DFT results

r²SCAN+rVV10 predicts that PtTeSe4 [C2/m] has an enthalpy of formation of -0.16 eV per atom. HSE06 hybrid DFT gives Pd7Sn3 [C2/m] (+3% biaxial strain in the (001) plane, other dimensions held) a theoretical energy gap of 0.00 eV. HSE06 hybrid DFT gives LiMnO4 [Cmcm] a theoretical minimum direct band gap of 2.857 eV and a median photon energy of the optical transitions of 6.070 eV. HSE06 hybrid DFT predicts that Ga4Al3As7 [R3] has an a of 10.62 angstrom, a cell length c of 9.834 angstrom, a density of 4.585 g cm⁻³, a mean nearest-neighbour (NN) spacing of 2.457 angstrom, a shortest Al–X distance (X in the first shell) of 2.456 angstrom and a maximum first-shell bond length around aluminum of 2.457 angstrom. HSE06 hybrid DFT gives Sc5GaN6 [C2/m] (biaxial ε_∥ = +1%, (001) plane) a theoretical minimum direct band gap of 2.425 eV, a directionally averaged hole effective mass (harmonic mean) of 0.421 m₀, a strain-induced change in total energy of 3.414 meV per atom and an average of the two in-plane principal stresses (tension taken as positive) of 4.993 GPa. GGA-PBEsol gives BaCa2Sn [Cmcm] (under biaxial strain of +1.6% in the (001) plane, other dimensions fixed) an average DOS within approximately ±0.2 eV of the Fermi level of 0.569 states/eV per atom, a strain-induced change in total energy of 3.362 meV per atom and an average of the two in-plane principal stresses (tension taken as positive) of 0.868 GPa. r²SCAN+D3(BJ) gives InGaS3 [Cmc2_1] (+0.5% uniaxial deformation along [001]) a mean atomic volume of 22.3 Å3/atom. GGA-PBEsol gives Ir3Sn4 [C2/m] (-3.6% uniaxial strain along [100]) a mean atomic volume of 19.6 Å3/atom. HSE06 hybrid DFT gives Sr3Pd3Ga2Sn [Ima2] a theoretical energy gap of 0.00 eV. r2SCAN meta-GGA gives Pb2ScNbO6 (lead scandium niobate) [C2/m] a mean atomic volume of 13.4 Å3/atom. HSE06+D3 predicts that cinnabar-type mercuric oxide (uniaxial [11-20] strain of +2%, laterally clamped) has a mean nearest-neighbour (NN) spacing of 2.029 angstrom, a shortest O–X distance (X in the first shell) of 2.029 angstrom and a maximum first-shell bond length around oxygen of 2.029 angstrom. PBE0 gives BaP [P-6m2] a theoretical minimum direct band gap of 2.005 eV. revTPSS gives CoCuO4 [Cmmm] (remark: doubtful: it includes the strain energy of another functional's geometry) an enthalpy of formation of -0.44 eV per atom. PBEsol+DMFT predicts that RhCoNi2Ag2 [Cm] has a largest long-lived d-shell local moment in the paramagnetic state of 1.535 μ_B, a largest unscreened (instantaneous) d-shell local moment of 1.851 μ_B and a m*/m_band of 3.869. HSE06 hybrid DFT predicts that Mg2CoSn [P6_3/mmc] (remark: doubtful: it includes the strain energy of another functional's geometry) has an enthalpy of formation of 0.03 eV per atom. optB88-vdW gives WSTe [P63mc] an enthalpy of formation of -0.44 eV per atom.